{"compound": "Cu4TeSeS6", "space_group": "P1", "method": "r2SCAN", "ΔH_f [eV/atom]": -0.12}
{"compound": "ZrPtSe4", "space_group": "P2/m", "method": "rev-vdW-DF2", "ΔH_f [eV/atom]": -0.78}
{"compound": "BaNiSnGe2", "space_group": "I4mm", "method": "rMS-RPBEl", "remark": "doubtful: it includes the strain energy of another functional's geometry", "ΔH_f [eV/atom]": -0.45}
{"compound": "Na2ZnBr2I2", "space_group": "P1", "method": "PBEsol", "ΔH_f [eV/atom]": -1.21}
{"compound": "CsKTl2Se4", "space_group": "I4", "method": "PET-MAD-S 1.6+D3(BJ) (machine-learned potential)", "ΔH_f [eV/atom]": -0.84}
{"compound": "PuIn3", "space_group": "Pm-3m", "method": "OFR2", "ΔH_f [eV/atom]": -0.40}
{"compound": "Sc4TaCd5", "space_group": "P4/mmm", "method": "rev-vdW-DF2", "remark": "doubtful: it includes the strain energy of another functional's geometry", "ΔH_f [eV/atom]": -0.12}
{"compound": "Mo8Pd", "space_group": "I4/mmm", "method": "optB88-vdW", "remark": "doubtful: it includes the strain energy of another functional's geometry", "ΔH_f [eV/atom]": 0.10}
{"compound": "Ta2NbSiC4", "space_group": "P3m1", "method": "LDA", "remark": "doubtful: it includes the strain energy of another functional's geometry", "ΔH_f [eV/atom]": 0.08}
{"compound": "Cd2Al", "space_group": "Immm", "method": "r2SCAN", "ΔH_f [eV/atom]": 0.14}
{"compound": "Pt2Si3", "space_group": "P-4c2", "method": "N12", "remark": "doubtful: it includes the strain energy of another functional's geometry", "ΔH_f [eV/atom]": -0.31}
{"compound": "Fe3As", "space_group": "P6_3/mmc", "method": "HSE06", "ΔH_f [eV/atom]": -0.12}
{"compound": "IrPtRh4Ni2Al8", "space_group": "Imm2", "method": "r2SCAN", "ΔH_f [eV/atom]": -0.99}
{"compound": "Mo3Al2", "space_group": "P4/mbm", "method": "HSE06", "remark": "doubtful: it includes the strain energy of another functional's geometry", "ΔH_f [eV/atom]": 0.02}
{"compound": "In4NP2Sb", "space_group": "Pm", "method": "PET-MAD-S 1.6 (machine-learned potential)", "ΔH_f [eV/atom]": -0.08}
{"compound": "MgZn3W4S16", "space_group": "C2", "method": "r2SCAN", "ΔH_f [eV/atom]": -0.57}